DFT results

monoclinic trirutile CrTa2O6
functional: r²SCAN+U
E_above_hull: 22 meV atom⁻¹
density: 8.10 g/cc
formation energy with SOC: -2.909 eV atom⁻¹

Co2Rh5Pt5 (C2/m)
functional: r2SCAN
Co 3d electron count per atom (filled states): 7.5
centre of gravity of the occupied Co 3d states with respect to the Fermi energy: -2.98 eV
Rh 4d electron count per atom (filled states): 8.2
centre of gravity of the occupied Rh 4d states with respect to the Fermi energy: -2.85 eV
Pt 5d electron count per atom (filled states): 8.9
centre of gravity of the occupied Pt 5d states with respect to the Fermi energy: -3.78 eV

IrAl3 (P4_2/mnm)
functional: r2SCAN
interband contribution to ε_2 at 0.5 eV: 1.9
interband contribution to ε_2 at 0.75 eV: 9.1
interband contribution to ε_2 at 1 eV: 14
interband contribution to ε_2 at 1.25 eV: 19
interband contribution to ε_2 at 1.5 eV: 26
interband contribution to ε_2 at 2 eV: 23

BaAuZn (P6_3/mmc)
functional: r2SCAN
Ba 5d partial density of states at the Fermi level per eV per Ba atom: 1.02
Au 5d partial density of states at the Fermi level per eV per Au atom: 0.058
Zn 3d partial density of states at the Fermi level per eV per Zn atom: 0.005

TaNi2 (I4/mmm)
functional: r2SCAN
electric field gradient V_zz at Ta: 3.95 ×10²¹ V/m²
EFG asymmetry parameter η at the Ta site: 0.00
unsigned quadrupole coupling constant (QCC) of Ta: 303 MHz
highest-frequency Ta NQR line: 64.8 MHz
electric field gradient V_zz at Ni: -2.30 ×10²¹ V/m²
EFG asymmetry parameter η at the Ni site: 0.00

Gd2W2O7 (I4_1/a)
functional: r²SCAN+U
mean net atomic charge of Gd from Bader analysis: 2.19 e
mean net atomic charge of W from Bader analysis: 2.50 e
mean net atomic charge of O from Bader analysis: -1.34 e

Tl2YAcSe4 (P2/m)
functional: HSE06
computed bandgap: 1.92 eV

K2W2O7 (P2_1/c)
functional: r²SCAN + SOC
spin-splitting energy ΔE (VB): 0.00 meV
linear-in-k valence-band spin-splitting parameter: 0.00 eV Å
conduction-band spin splitting: 0.00 meV
CB spin-splitting coefficient α: 0.00 eV Å